Within PBEsol ΔSCF on r2SCAN+rVV10 geometries, a surface Si atom (bonded to 3 Si, and to Al of the adsorbate; 1.1 Å below the adsorbate-free surface's top heavy atom; one of 2 alike) beside reacted AlMe2Cl (split into CH3AlCl (on Si) and CH3 (on Si)) on bare Si(111) reconstructed 2×2 with adatoms and rest atoms (adsorption density 0.65 nm⁻²) (remark: its lab check passed, but had no case like this; the real surface's full reconstruction is left out; other products may be lower) is found to have a BE(Si 2p3/2) relative to E_vac of the surface prior to adsorption (single-line experimental calibration) of 103.98 eV and a Si 2p3/2 binding energy shift relative to the substrate peak of -0.25 eV.
Within r2SCAN ΔSCF on r2SCAN+rVV10 geometries, a Si atom (in a molecule with no bond to the surface; bonded to N and 3 C) of intact adsorbed SiMe3(NH2) on α-cristobalite SiO2(101) with 4.9 single silanols per nm² (coverage 0.61 per nm²) (remark: its lab check passed, but had no case like this) is found to have a BE(Si 2p3/2) relative to E_vac of the surface prior to adsorption (single-line experimental calibration) of 106.13 eV, a Si 2p3/2 binding energy shift relative to the substrate peak of -2.51 eV, an initial-state contribution to the Si 2p3/2 core-level shift relative to the substrate peak of -2.20 eV and a final-state (screening) contribution to the Si 2p3/2 binding energy shift from the substrate line of -0.31 eV.